Computed values

Crystal, Case, Functional, Remark, Result
"free-standing Hf0.5Zr0.5O2 slab (parent phase: non-polar orthorhombic Pbcn, orientation: (111), cation layers: 2)", "indexed on a 4.9 × 5.7 × 5.2 Å cell, Hf and Zr in alternate planes, bare", r2SCAN+rVV10, not checked against measurements; it may have no barrier to the lower form; only metastable, E_surf (mean of both faces) 1.6 J/m2; E − E_min (E_min: lowest energy found for this film) 68 meV per cation; magnitude of the vacuum potential step across the slab 0.21 eV
vacuum-separated HfO2 (101) slab containing 8 cation planes and constructed from the tetragonal structure (space group P42/nmc), "indexed on a 3.6 × 3.6 × 5.2 Å cell, with 4 × (O replaced by 2 F) on each face per 45 Å² cell", PBEsol on r2SCAN+rVV10 geometries, not checked against measurements; it may have no barrier to the lower form; only metastable, "E_surf (mean of both faces, relative to the crystal and free HF and H2O at 0 K) -0.9 J/m2; energy measured from bulk monoclinic (P21/c) and reservoirs of free HF and H2O at 0 K -15.7 meV per cation; magnitude of the vacuum potential step across the slab 0.04 eV"